tetragonal AgAlS2(110)/tetragonal ZnSiAs2(110) heterostructure, coincidence cell 2 | HSE06 hybrid DFT (remark: this method missed its lab check) | ΔEv (AgAlS2 relative to ZnSiAs2): -1.30 eV | ΔEc (AgAlS2 relative to ZnSiAs2): 0.19 eV
P_Si substitutional impurity at the NiSi(212)∥Si(001) interface, 1.69 x 10^14 cm^-2 | HSE06 hybrid DFT (remark: a nearly equal site gives another shift; the contact is strongly strained; an idealized interface; the same calculation in r2SCAN failed its lab check) | site energy w.r.t. the main interface site (substitutional, bulk-like Si): 0.83 eV | site energy when replacing a host atom in the third silicon atomic layer, with the main interface site taken as zero: 0.12 eV | ΔE vs. main interface site (Si site, atomic layer 1 of Si): 0.00 eV | substitutional impurity energy on the silicon site in the bulk region of NiSi, referenced to the principal interface site: 0.65 eV
Rh(111)/Sn-terminated orthorhombic perovskite-structured CaSnO3(010) interface | r2SCAN+rVV10 (remark: this method failed a lab check: a work of adhesion's change between two substrates) | work of interfacial separation per unit area: 2.20 J/m² | work of adhesion (limited to the metal's work of cohesion): 2.20 J/m² | equilibrium wetting angle θeq: 100 °
Ni(001) on AlF3(11−20) (rhombohedral trifluoride structure) | r2SCAN+rVV10 with HSE06 band edges | ΦBn: 3.00 eV